compound & space group & theory & result \\
\hline
Mg6YLa & P4/mmm & r2SCAN & elastic constant C33 60.20 GPa; elastic constant C44 40.98 GPa; Poisson's ratio (Hill average) 0.211; longitudinal speed of sound in a polycrystal 5.054 km/s; transverse speed of sound in a polycrystal 3.058 km/s; elastic Debye temperature 342.2 K \\
Ga2In2BAs5 & R3m & PBEsol & elastic constant C33 150.4 GPa; elastic constant C44 32.75 GPa; Poisson's ratio (Hill average) 0.284; Vickers hardness (empirical estimate) 5.124 GPa; longitudinal speed of sound in a polycrystal 4.540 km/s; transverse speed of sound in a polycrystal 2.495 km/s \\
Sn2InPdBa & I4mm & PBEsol & elastic constant C33 95.22 GPa; elastic constant C44 26.12 GPa; Poisson's ratio (Hill average) 0.312; longitudinal speed of sound in a polycrystal 3.598 km/s; transverse speed of sound in a polycrystal 1.881 km/s; elastic Debye temperature 210.3 K \\
Ag2TeI6 & R-3 & r2SCAN+D3(BJ) & elastic constant C33 20.93 GPa; elastic constant C44 5.97 GPa; Poisson's ratio (Hill average) 0.299 \\
AlAu6MgBa2 & R-3m & PBEsol & elastic constant C33 79.19 GPa; elastic constant C44 8.87 GPa; Poisson's ratio (Hill average) 0.383; longitudinal speed of sound in a polycrystal 2.876 km/s; transverse speed of sound in a polycrystal 1.252 km/s; elastic Debye temperature 144.9 K \\
Ta3In2Se6 & R32 & PBEsol & elastic constant C33 89.42 GPa; elastic constant C44 22.70 GPa; Poisson's ratio (Hill average) 0.243; longitudinal speed of sound in a polycrystal 3.530 km/s; transverse speed of sound in a polycrystal 2.056 km/s; elastic Debye temperature 239.1 K \\
ZrHf3Mg3 & P6_3/m & PBEsol & elastic constant C33 151.4 GPa; elastic constant C44 35.76 GPa; Poisson's ratio (Hill average) 0.282; longitudinal speed of sound in a polycrystal 4.071 km/s; transverse speed of sound in a polycrystal 2.242 km/s; elastic Debye temperature 267.3 K \\
Sn2Te2Se & R-3m & rVV10 & elastic constant C33 45.99 GPa; elastic constant C44 3.00 GPa; Poisson's ratio (Hill average) 0.406 \\